Simulation summary

DFT-PBE run on WSeS (space group R3m) finished: net moment = 0.00 μB/atom
PBE0 run on K2NiF4-type Rb2MgF4 finished: net moment = 0.00 μB/atom
r²SCAN+U run on Mn3OsO6 (manganese osmium oxide) (space group R3, no. 146) finished: net moment = 1.10 μB/atom
DFT-PBE run on Ta2GeC (space group P6_3/mmc, no. 194) finished: net moment = 0.00 μB/atom
r²SCAN+rVV10 run on CsGaF3 (cesium gallium fluoride) (space group Fm-3m, no. 225) finished: net moment = 0.00 μB/atom
DFT-r2SCAN run on intermetallic ThFe12 (space group Cmmm, no. 65) finished: net moment = 2.35 μB/atom
DFT-r2SCAN run on GaOs2O6 (space group P21/c) (remark: the magnetic order is undecided) finished: net moment = 0.00 μB/atom
HSEsol run on MgInGaTe4 (space group I-4) finished: net moment = 0.00 μB/atom
r²SCAN+U run on CoMnFe2O6 (space group Ibca) finished: net moment = 0.00 μB/atom
r²SCAN+rVV10 run on Na3YZnS4 (sodium yttrium zinc sulfide) (space group R3m, no. 160) finished: net moment = 0.00 μB/atom
DFT-r2SCAN run on Fe2ThPaN4 (iron thorium protactinium nitride) (space group P4/mmm, no. 123) finished: net moment = 0.00 μB/atom
r²SCAN+rVV10 run on ErBi2O4I (space group P4/mmm, no. 123) (remark: 4f moments left out) finished: net moment = 0.00 μB/atom
PBE+U run on MgCdMn2O4 (magnesium cadmium manganese oxide) (space group Cmmm, no. 65) finished: net moment = 0.00 μB/atom
r²SCAN0 run on YAlF6 (yttrium aluminum fluoride) (space group Fm-3m, no. 225) finished: net moment = 0.00 μB/atom
DFT-r2SCAN run on RbRaTeI (space group F-43m, no. 216) finished: net moment = 0.00 μB/atom
DFT-r2SCAN run on Ce3Sc4O12 (cerium scandium oxide) (space group R3, no. 146) finished: net moment = 0.00 μB/atom